* Ce3In2 (#71): PBEsol formation energy -0.21 eV/atom
* GeHfBr6 (#12): sX-LDA calculated energy gap 2.74 eV
* SnZnO2 (#2), (001) surface, 13.3 Å film: PBEsol mean NN distance 1.988 Å, vertical distance between the film's topmost and bottommost nuclei 12.69 Å, minimum interatomic distance 1.910 Å
* Mo6Ag (#69), (001) surface, 15.8 Å film: PBEsol electron work function 4.68 eV
* VMo2C2 (#166): PET-OMat-S (machine-learned potential) second-order elastic constant C44 94.06 GPa, VRH Poisson's ratio 0.308, longitudinal wave velocity of the polycrystalline aggregate 7.219 km s⁻¹, aggregate shear-wave velocity V_S 3.801 km s⁻¹, Θ_D (elastic) 566.7 K
* Cs2Sr2AsSb (P4mm), neutral Sr-on-Cs antisite (14-fold site), 24-atom cell: HSE06 (remark: doubtful) calculated largest gap near E_F 0.961 eV, net spin magnetisation per cell 1 μ_B
* BaMnGa3 (#123), Ge_Ga, 1 in 18: r²SCAN mean distance between the dopant and its 2 nearest neighbours 2.331 Å, relative change in mean atomic volume -0.681 %
* Re2SSe2Te (#2), two-dimensional (2D) nanosheet, 2 layers: LDA CBM depth below vacuum 4.22 eV
* platinum(IV) sulfide (PtS2) (#186), two-dimensional (2D) nanosheet, 4 layers: r2SCAN+D3(BJ) optical absorption of the free-standing film at λ = 589 nm 24.92 %, optical absorption of the free-standing film at λ = 193 nm 14.22 %
* YPd2Si2, (100) film, about 8 Å thick, with Pt for the outermost Pd: HSE06 electron work function 4.36 eV
* YVO4 (C2/c), Nb substituting for Y, 1 in 4: HSE06 calculated HOMO-LUMO energy gap ΔE_HL 2.009 eV, net spin magnetisation per cell 2 μ_B, maximum local spin moment 0.936 μ_B
* Sr2Pt3AgGe4 (#21), Si_Ge (site 3 of 3), 1 in 12: r²SCAN substitution energy E_sub -0.20 eV